1. BaZrWN4 (P21/m), (100) surface, 10.9 Å film: mTASK E_vac − E_CBM 1.47 eV
2. Zn7S4Te3 (R3m, rhombohedral), v_Zn^{0} center (site 3 of 7), cell size N_atoms = 42: r2SCAN mean radial shift ⟨Δr⟩ of the defect's first neighbours (negative if inward) 0.099 Å, maximum change in position of a host atom 0.164 Å
3. Bi2SnO5 (Cmc21): r2SCAN median energy of optical transitions 6.886 eV
4. MnFe3CoPd2Ni (C2/m, monoclinic): BEEF-vdW density of electronic states g(E) within roughly 0.4 eV on either side of the Fermi level 1.013 states/eV per atom, DOS spin polarization near EF -44.29 %, maximum site-projected spin moment 3.284 μB
5. Ba2CaFeO6(110) surface (Fm-3m, cubic), 11.5 Å thick layer: PBEsol mean nearest-neighbour distance 2.053 Å, film thickness t from the outermost nuclear positions 10.88 Å, minimum interatomic distance 1.748 Å
6. Sr2Ca4La (P3m1, trigonal), v_Ca^{0} center (next to 6 Ca and 6 Sr), cell size N_atoms = 28: HSE06 density of electronic states g(E) within roughly 0.4 eV on either side of the Fermi level 1.118 states/eV per atom
7. Sn5S6 (C2/m), (010) surface, 16.9 Å film: PBEsol calculated electronic band gap 0.00 eV
8. CrIr5(110) surface (P4/mmm, tetragonal), 5.7 Å thick layer: EV93 density of electronic states g(E) within roughly 0.2 eV on either side of the Fermi level 1.348 states/eV per atom, DOS spin polarization near EF 7.42 %, maximum site-projected spin moment 2.966 μB
9. Hf3TiNi4Si4 (P-43m): MACE-MPA-0 (machine-learned potential) bulk elastic modulus 158 GPa
10. Mg15Sb (P-6m2): PBEsol density of electronic states g(E) within roughly 0.4 eV on either side of the Fermi level 0.412 states/eV per atom
11. CsTlTe (P3m1, trigonal), Zn_Tl center, 1 of 9 replaced: HSE06 (remark: doubtful) ΔE_sub 0.89 eV
12. Rb2SnAs2 (Ibam, orthorhombic), Ge_As center, 1 of 12 replaced: r2SCAN calculated widest gap in the density of states around EF 0.710 eV, calculated energy gap between occupied and unoccupied states 0.710 eV
13. MgMnP(100) surface (P4/nmm, tetragonal), 3.7 Å thick layer: r2SCAN density of electronic states g(E) within roughly 0.2 eV on either side of the Fermi level 0.163 states/eV per atom, DOS spin polarization near EF 48.57 %, maximum site-projected spin moment 3.988 μB
14. IrSn (P-3m1, trigonal), Ge_Ir center, 1 of 18 replaced: BEEF-vdW density of electronic states g(E) within roughly 0.4 eV on either side of the Fermi level 0.454 states/eV per atom
15. BeCu2I4(101) surface (I-42m, tetragonal), 10.5 Å thick layer: r2SCAN+D4 surface energy per unit area 0.21 J m-2
16. CdCoOS, (100) film, about 11 Å thick (on the ordered crystal's own axes), with Ca for the outermost Cd: PBEsol mean nearest-neighbour distance 2.131 Å, vertical height h between the lowest and highest atoms 10.13 Å, substituent–host NN distance in the slab 2.219 Å